When an IrGeAs(011) slab (space group No. 31) is calculated with DFT (r2SCAN), the E_surf is 1.55 J m⁻².
When a PbMo₆S₈ Chevrel phase(11-20) slab is calculated with DFT (r2SCAN), the E_surf is 0.50 J m⁻².
We ran DFT (r2SCAN) on a Fe₇Ge₃(510) slab (space group No. 12) and found that its E_surf is 1.42 J m⁻².
We ran DFT (r2SCAN) on an Ag₂Ga₂Te₃S(001) slab (space group No. 5) and found that its E_surf is 0.33 J m⁻².